DFT results

## corundum (Al2O3), substitutional Zr on the Al site, global-minimum configuration found for each charge state
DFT (r2SCAN) results
remark: the supercell may bias an open shell's anisotropy; not checked against measurements
rate of change of the formation energy with equibiaxial tensile strain in (001), charge -1, Fermi level at the top of the valence band: -508 meV/%
strain sensitivity of the charged-state formation energy at the VBM, q = -1, uniaxial tensile stress along [100], signed per unit tensile strain: -179 meV/%